First-principles data

Q: What does DFT (r2SCAN) give for the Y_Hf-N_O associate in ferroelectric orthorhombic hafnia (defect charge +2, O site with CN = 3, C1 point symmetry)?
A: The ⟨d(N–O)⟩ over 2 O neighbors of the defect N is 1.472 Å and the total magnetic moment (spin contribution) is 0 μ_B.

Task: estimate the HSE06 at r2SCAN's lattice result for the N_O-Mg_Sc associate in cubic scandia [#206] (charge state +3, C1 symmetry).
Answer: ⟨d(N–O)⟩ over 2 O neighbors of the defect N 1.345 Å and ⟨d(Mg–O)⟩ over 3 O neighbors of the defect Mg 2.001 Å

Task: estimate the PBEsol at r2SCAN's lattice result for the N_O-Al_Sn associate in cassiterite (tin dioxide) (charge state +4, C1 symmetry) (remark: the defect has a further local mode, which wasn't calculated).
Answer: ⟨d(N–O)⟩ over 2 O neighbors of the defect N 1.271 Å and ⟨d(Al–O)⟩ over 3 O neighbors of the defect Al 1.764 Å